DFT results

compound & case & theory & remark & result \\
\hline
isolated system of one neutral lithium atom and one neutral indium atom & lowest potential curve found, separated-atom asymptote set to zero & scalar-relativistic ωB97M-V & not checked against measurements & interaction energy (0.8 Å apart) 79.37 eV; interaction energy (0.9 Å apart) 50.59 eV; interaction energy (1 Å apart) 32.94 eV; interaction energy (1.1 Å apart) 22.00 eV; interaction energy (1.2 Å apart) 15.03 eV; interaction energy (1.3 Å apart) 10.44 eV \\
isolated system of one neutral technetium atom and one neutral tellurium atom & lowest potential curve found, separated-atom asymptote set to zero & scalar-relativistic LDA & not checked against measurements & interaction energy (0.8 Å apart) 621.2 eV; interaction energy (0.9 Å apart) 390.7 eV; interaction energy (1 Å apart) 253.3 eV; interaction energy (1.1 Å apart) 165.9 eV; interaction energy (1.2 Å apart) 108.6 eV; interaction energy (1.3 Å apart) 70.56 eV \\
an isolated pair of neutral Co and Rh atoms & lowest electronic state found, relative to the separate atoms & scalar-relativistic r²SCAN & not checked against measurements & interaction energy (0.3 Å apart) 7800.8 eV; interaction energy (0.35 Å apart) 5239.0 eV; interaction energy (0.4 Å apart) 3634.3 eV; interaction energy (0.45 Å apart) 2595.9 eV; interaction energy (0.5 Å apart) 1906.3 eV; interaction energy (0.6 Å apart) 1015.7 eV \\
isolated system of one neutral cobalt atom and one neutral yttrium atom & lowest potential curve found, separated-atom asymptote set to zero & scalar-relativistic MP2 & not checked against measurements & interaction energy (0.35 Å apart) 4660.2 eV; interaction energy (0.4 Å apart) 3239.5 eV; interaction energy (0.45 Å apart) 2324.1 eV; interaction energy (0.5 Å apart) 1694.8 eV; interaction energy (0.6 Å apart) 952.8 eV; interaction energy (0.7 Å apart) 530.6 eV \\
isolated system of one neutral iron atom and one neutral zirconium atom & lowest potential curve found, separated-atom asymptote set to zero & scalar-relativistic PBE0 & not checked against measurements & interaction energy (0.25 Å apart) 10585.0 eV; interaction energy (0.3 Å apart) 6953.1 eV; interaction energy (0.35 Å apart) 4619.2 eV; interaction energy (0.4 Å apart) 3210.5 eV; interaction energy (0.45 Å apart) 2302.9 eV; interaction energy (0.5 Å apart) 1679.7 eV \\
an isolated pair of neutral P and Rb atoms & lowest electronic state found, relative to the separate atoms & scalar-relativistic Hartree-Fock & not checked against measurements & interaction energy (0.5 Å apart) 1137.2 eV; interaction energy (0.6 Å apart) 640.3 eV; interaction energy (0.7 Å apart) 392.2 eV; interaction energy (0.8 Å apart) 258.4 eV; interaction energy (0.9 Å apart) 178.0 eV; interaction energy (1 Å apart) 122.4 eV \\
isolated system of one neutral chromium atom and one neutral gold atom & lowest potential curve found, separated-atom asymptote set to zero & scalar-relativistic PBE0 & not checked against measurements & interaction energy (1.3 Å apart) 41.55 eV; interaction energy (1.4 Å apart) 27.04 eV; interaction energy (1.5 Å apart) 17.02 eV; interaction energy (1.6 Å apart) 10.43 eV; interaction energy (1.8 Å apart) 3.126 eV; interaction energy (2 Å apart) -0.136 eV \\
an isolated pair of neutral Re and Hg atoms & lowest electronic state found, relative to the separate atoms & scalar-relativistic r²SCAN & not checked against measurements; lacks spin-orbit coupling, which matters here & interaction energy (1.2 Å apart) 135.6 eV; interaction energy (1.3 Å apart) 88.97 eV; interaction energy (1.4 Å apart) 59.33 eV; interaction energy (1.5 Å apart) 39.89 eV; interaction energy (1.6 Å apart) 26.86 eV; interaction energy (1.8 Å apart) 12.14 eV \\